First-principles data

formula & system & theory & remark & length of the new Co-O bond in the product [Å] \\
\hline
hydroxylated (0001) surface of α-Al$_{2}$O$_{3}$ with a bridging OH density of 15.3 nm⁻² & reaction O-H* + CoCp(CO)2 → O-Co(CO)2* + CpH (first ligand exchange), A = 1.37 nm² per surface cell & r2SCAN+rVV10 & other bonds change too & 1.97 \\